Simulation summary

| formula | space group | system | theory | result |
|---|---|---|---|---|
| Ag₂CuAl₆ | P3̄m1, No. 164 | - | r²SCAN | DOS near E_F (about ±0.2 eV) 0.260 states/eV per atom |
| SrCd₃Ga | I4mm, No. 107 | - | r²SCAN | DOS near E_F (about ±0.2 eV) 0.435 states/eV per atom |
| Sn3SiGe4 | Amm2 | - | optB88-vdW | DOS near E_F (about ±0.2 eV) 0.082 states/eV per atom |
| PdCuZn | I4mm | - | r2SCAN-L | DOS near E_F (about ±0.2 eV) 0.353 states/eV per atom; Fermi velocity averaged over the Fermi surface 7.264 10⁵ m/s |
| MgPtSi | P4/nmm | on the lattice of MgNiSi | M06-SX | DOS near E_F (about ±0.2 eV) 0.244 states/eV per atom |
| MgSn₅ | P6̄2m, No. 189 | +0.75% uniaxial strain along [0001] | r²SCAN | DOS near E_F (about ±0.2 eV) 0.479 states/eV per atom; energy relative to the unstrained structure 0.351 meV per atom; uniaxial stress (+ tensile, − compressive) 0.549 GPa |
| KAgPCl₆ | C2, No. 5 | - | WC | DOS near E_F (about ±0.2 eV) 0.345 states/eV per atom |
| HfZrB₂ | P4/mmm, No. 123 | - | r²SCAN | DOS near E_F (about ±0.2 eV) 0.532 states/eV per atom; Fermi velocity averaged over the Fermi surface 6.938 10⁵ m/s |
| HfTiGaC | P3̄m1, No. 164 | - | optB88-vdW | DOS near E_F (about ±0.2 eV) 0.340 states/eV per atom |
| ScHfMo4 | F-43m | at 2.5 GPa | HSE | DOS near E_F (about ±0.2 eV) 0.583 states/eV per atom |
| HfZrPd₄ | F4̄3m, No. 216 | - | r²SCAN | DOS near E_F (about ±0.2 eV) 0.874 states/eV per atom |
| hcp V | P6₃/mmc, No. 194 | - | GAM | DOS near E_F (about ±0.2 eV) 1.925 states/eV per atom; Fermi velocity averaged over the Fermi surface 2.849 10⁵ m/s; energy relative to bcc 261.9 meV per atom |